Computed values

When Al_La–Y_La in hexagonal lanthanum oxide (charge +1, spin 1/2, about C1 symmetry, nucleus: La with 7 O at 2.35 to 2.69 Å, 2.6 Å from the atom with the most spin) is calculated with r²SCAN on HSE06 geometries (remark: a lower, rearranged state exists; the isotropic part lacks core polarization), the ¹³⁹La Fermi contact hyperfine coupling is -23.9 MHz and the axial component T of the ¹³⁹La A-tensor (A∥ = a_iso + 2T) is 5.21 MHz.